First-principles data

W₈Sb₁₆O₄₇Se in P1 by r2SCANh -> magnetization M 0.00 Bohr magnetons per atom
Sr₁₁Ta₃O₁₈ in P3̄ by r2SCAN meta-GGA -> magnetization M 0.00 Bohr magnetons per atom